Calculated properties

cubic W in Im-3m, step edge parallel to [0-11] (vicinal tilt toward (100)) between (211) terraces, unreconstructed, one layer high
functional: LDA on rescaled PBEsol geometries
remark: not checked against measurements; fitted to a few narrow terraces
step-step repulsion coefficient A (in an energy per length of A/w² for terraces of width w): -378 meV Å